First-principles data

Crystal; System; Method; Shortest magnesium-ruthenium distance [Å]; Bader charge q_B of the Mg impurity [e]; GB expansion along the plane normal, referenced to the clean GB [Å]
hcp Ru (11-23)[1-100] symmetrical tilt grain boundary containing Mg; substitutional (Ru replaced), solute loading 1.21 atoms per nm²; r2SCAN; 2.69; 1.60; 0.02